With HISS, we obtain for O vacancy near the amorphous La₂O₃/amorphous SiO₂ interface (distance to interface 1 = 4.1 Å, in a-La₂O₃, La coordination number 4) (remark: one site in one model; the glass itself may hold the carrier; not converged with the cell's size; the same calculation in HSE06 missed its lab check) an E_t − E_v (+1/0), a-La₂O₃ of 4.62 eV.